DFT (r2SCAN) predicts that a (0 0 1) slab of LaPtAl (Pnma, orthorhombic) (15.6 Å film) has a workfunction of 2.73 eV. DFT (r2SCAN) predicts that Hf3ZrTi4As4 (Amm2, orthorhombic) has a density of 8.916 g/cm³, a mean NN distance of 2.697 angstrom, a cell parameter a of 5.311 angstrom, a b of 5.311 angstrom, a unit-cell edge length c of 14.76 angstrom and a mean separation ⟨d⟩ between zirconium and its 5 closest neighbors of 2.766 angstrom. r2SCAN+rVV10 predicts that Ag3ScAl2O6 (C2/m, monoclinic) (remark: doubtful: it includes the strain energy of another functional's geometry) has an excess enthalpy over a mechanical mixture of R-3m AgAlO2 and R-3m AgScO2 of 28.49 meV/atom. DFT (r2SCAN) predicts that a neutral vacancy on the Ta sublattice (V_Ta) in TaNi3 (P63/mmc, hexagonal) (24-atom cell) has an average outward relaxation of the first-neighbor shell around the defect of -0.022 angstrom and a displacement d_max of the most displaced host atom of 0.044 angstrom.